{"compound": "CsSb₂S₄", "space_group": "P1̄", "system": "p-type transport", "method": "HSE06 with spin–orbit coupling", "peak relaxation-time-normalized power factor at 900 K [×10¹⁰ W/(m K² s)]": 26}
{"compound": "Co₂CsSe₃", "space_group": "Cmcm", "method": "DFT-r2SCAN", "Curie-Weiss temperature θ_CW [K]": -331}
{"compound": "SnMnAgSe₄", "space_group": "Imma", "method": "DFT-r2SCAN", "Pugh ratio (K/G)": 4.93}
{"compound": "LaI₃", "space_group": "Cmcm", "method": "r²SCAN with spin–orbit coupling", "intrinsic carrier concentration n_i at T = 900 K [cm⁻³]": 6.9e+14}
{"compound": "SnAg₂Se₂S", "space_group": "Cmc2₁", "method": "GW (G0W0 from HSE06)", "calculated smallest valence-to-conduction band separation at the same k-point [eV]": 1.27, "calculated electronic band gap E_g with SOC included [eV]": 1.22, "calculated spin-orbit-corrected direct band-gap energy [eV]": 1.25}
{"compound": "UAuCsTe₃", "space_group": "Cmcm", "method": "r²SCAN+rVV10 shifted to the HSE06 gap", "direct optical absorption onset E_onset at 10 μm⁻¹ [eV]": 2.17}
{"compound": "PtIrCeSi₂", "space_group": "P4/nmm", "system": "193Ir Mössbauer spectrum", "method": "DFT-r2SCAN", "isomer shift (IS) at the Ir site relative to Ir metal [mm/s]": -0.06, "Mössbauer quadrupole splitting of iridium [mm/s]": -0.98, "principal EFG component V_zz at the Ir site [×10²¹ V/m²]": -6.33, "asymmetry parameter of the electric field gradient at Ir": 0.04}
{"compound": "RhMnSbO₆", "space_group": "C2/c", "method": "r²SCAN+U", "distance between the nearest rhodium and oxygen atoms [Å]": 1.96, "distance between the nearest manganese and oxygen atoms [Å]": 1.98, "distance between the nearest antimony and oxygen atoms [Å]": 1.98}
{"compound": "AlPtNiMn", "space_group": "I4̄m2", "method": "r²SCAN with spin–orbit coupling", "orbital moment μ_L of Al for spins parallel to the a axis [μ_B]": -0.004}
{"compound": "V3CrNi12", "space_group": "P4/mmm", "method": "r²SCAN with spin–orbit coupling", "magnetocrystalline anisotropy energy per unit volume [MJ/m³]": 0.015, "MAE [meV per magnetic atom]": 0.0041}
{"compound": "Al₂PtIrSr", "space_group": "P4/nmm", "system": "193Ir Mössbauer spectrum", "method": "DFT-r2SCAN", "Mössbauer quadrupole splitting of iridium [mm/s]": 4.67, "principal EFG component V_zz at the Ir site [×10²¹ V/m²]": 30.3, "asymmetry parameter of the electric field gradient at Ir": 0.00}
{"compound": "Zn₄PtNi₁₅", "space_group": "P4/mmm", "method": "DFT-r2SCAN", "principal EFG component V_zz at the Pt site [×10²¹ V/m²]": 1.95, "asymmetry parameter of the electric field gradient at Pt": 0.00}
{"compound": "RuNiFeV", "space_group": "Pmmm", "method": "r²SCAN with spin–orbit coupling", "orbital moment μ_L of Ni for spins parallel to the a axis [μ_B]": 0.016, "orbital moment μ_L of Ru for spins parallel to the a axis [μ_B]": 0.027}
{"compound": "CaGaF6", "space_group": "Fm-3m", "method": "DFT-r2SCAN", "spin-wave exchange stiffness D [meV Å²]": 404, "micromagnetic exchange stiffness [pJ/m]": 1.2}
{"compound": "1T-PtS₂", "space_group": "P3̄m1", "system": "substitutional F impurity at the S site (F_S)", "method": "DFT-HSE06", "remark": "further charges may be stable", "(0/+1) donor level above the valence band [eV]": 0.47, "(0/+1) donor level below the conduction band [eV]": 0.75}
{"compound": "RuLaSbO₆", "space_group": "P312", "method": "DFT-r2SCAN", "m* of holes parallel to the (001) plane [mₑ]": 6.5}
{"compound": "GaIrZr", "space_group": "Pnma", "system": "193Ir Mössbauer spectrum", "method": "DFT-r2SCAN", "Mössbauer quadrupole splitting of iridium [mm/s]": 4.00, "principal EFG component V_zz at the Ir site [×10²¹ V/m²]": 24.2, "asymmetry parameter of the electric field gradient at Ir": 0.67}
{"compound": "ZnFe₂Sc₃", "space_group": "P4/mmm", "method": "r²SCAN with spin–orbit coupling", "magnetocrystalline anisotropy energy per unit volume [MJ/m³]": 0.26, "MAE [meV per magnetic atom]": 0.086, "μ₀H_a [T]": 2.0, "magnetic hardness parameter κ": 1.76, "theoretical (BH)_max [kJ/m³]": 21}
{"compound": "WIn₆O₁₂", "space_group": "R3̄", "system": "W antisite on the In site (W_In), in the growth that favours it most", "method": "r²SCAN with HSE06 band edges", "remark": "further charges may be stable", "formation energy with the Fermi level at midgap [eV]": -2.94}
{"compound": "Sr2Ca6Au", "space_group": "Fm-3m", "method": "DFT-r2SCAN", "principal EFG component V_zz at the Ca site [×10²¹ V/m²]": -2.31, "magnitude of C_Q(Ca) [MHz]": 2.28, "highest nuclear quadrupole resonance frequency of calcium [MHz]": 0.489}
{"compound": "AuMgSr₆", "space_group": "Amm2", "method": "DFT-r2SCAN", "magnitude of C_Q(Au) [MHz]": 156, "highest nuclear quadrupole resonance frequency of gold [MHz]": 78.0}
{"compound": "Zn₉Ir₂Y₃", "space_group": "Immm", "system": "193Ir Mössbauer spectrum", "method": "DFT-r2SCAN", "Mössbauer quadrupole splitting of iridium [mm/s]": -2.13, "principal EFG component V_zz at the Ir site [×10²¹ V/m²]": -13.3, "asymmetry parameter of the electric field gradient at Ir": 0.48}
{"compound": "Au₂AgSc", "space_group": "Pmmn", "system": "197Au Mössbauer spectrum", "method": "DFT-r2SCAN", "Mössbauer quadrupole splitting of gold [mm/s]": 0.39, "principal EFG component V_zz at the Au site [×10²¹ V/m²]": 3.65, "asymmetry parameter of the electric field gradient at Au": 0.17}
{"compound": "NiTaB₂", "space_group": "Pnma", "system": "CB electrons", "method": "r²SCAN with spin–orbit coupling", "remark": "The undoped crystal's own electrons and holes change the coefficient by 10 μV/K or more up to 10²¹ per cm³ at 300 K, up to 10²¹ at 600 K and up to 10²¹ at 900 K, and the second set's often at heavier doping and lower temperature too. Those values, of which some even have their sign reversed, hang on the overlap, and on giving electrons and holes the same relaxation time. r2SCAN can close a real gap. HSE06 gives these bands no gap", "Seebeck coefficient (1e+20 cm⁻³ doping, 600 K) [uV/K]": 2, "Seebeck coefficient (1e+21 cm⁻³ doping, 600 K) [uV/K]": -1}